Calculated properties

* La3In2Ga3O12 (Ia-3d): DFT (r2SCAN) shear modulus 65.2 GPa, Young's modulus 171 GPa, Poisson ratio 0.31, density 6.39 g/cm³, hydrostatic bulk modulus 149 GPa, universal anisotropy index 0.02
* RhCu5 (R32): DFT (r2SCAN) shear modulus 55.2 GPa, Young's modulus 150 GPa, Poisson ratio 0.36, density 9.73 g/cm³, hydrostatic bulk modulus 178 GPa, universal anisotropy index 0.43
* Y₃AsSe₂ (No. 164): DFT (r2SCAN) shear modulus 48.1 GPa, Young's modulus 121 GPa, Poisson ratio 0.25, density 5.71 g/cm³, hydrostatic bulk modulus 82.0 GPa, universal anisotropy index 1.3
* tetragonal TaRu: DFT (r2SCAN) shear modulus 79.9 GPa, Young's modulus 218 GPa, Poisson ratio 0.37, density 14.9 g/cm³, hydrostatic bulk modulus 270 GPa, universal anisotropy index 0.19 [experimental value: Young's modulus 250 GPa (L1_0), density 14.83 g/cm³ (L1_0)]
* La₅PS₄ (No. 139): r2SCAN+rVV10 shear modulus 45.4 GPa, Young's modulus 116 GPa, Poisson ratio 0.27, density 5.51 g/cm³, hydrostatic bulk modulus 85.6 GPa, universal anisotropy index 1.9
* MgFe2Pd8 (C2/m): DFT (r2SCAN) shear modulus 54.4 GPa, Young's modulus 147 GPa, Poisson ratio 0.35, density 10.2 g/cm³, hydrostatic bulk modulus 161 GPa, universal anisotropy index 1.2
* ScNbGe (No. 129): DFT (r2SCAN) shear modulus 43.9 GPa, Young's modulus 117 GPa, Poisson ratio 0.34, density 6.13 g/cm³, hydrostatic bulk modulus 120 GPa, universal anisotropy index 11
* ZnMnF₄ (No. 14): r2SCAN+U shear modulus 33.2 GPa, Young's modulus 90.1 GPa, Poisson ratio 0.36, density 4.41 g/cm³, hydrostatic bulk modulus 102 GPa, universal anisotropy index 2.2